Al2 Au1 Pt1 [Fm$\bar{3}$m] / TM / mean density of states in a window of roughly ±0.2 eV centred on E$_{F}$ 0.236 states/eV per atom / Fermi-surface average of v$_{F}$ 11.53 10⁵ m/s
La1 Pd1 Sn1 [P$\bar{6}$m2] / DFT-HSE06 / mean density of states in a window of roughly ±0.2 eV centred on E$_{F}$ 0.304 states/eV per atom / Fermi-surface average of v$_{F}$ 6.587 10⁵ m/s
NbZr2CN2 [Imm2] / r2SCAN+rVV10 / mean density of states in a window of roughly ±0.2 eV centred on E$_{F}$ 0.315 states/eV per atom
Mg2 Pt1 [I4/mcm] / DFT-PBEsol (remark: doubtful) / mean density of states in a window of roughly ±0.2 eV centred on E$_{F}$ 0.238 states/eV per atom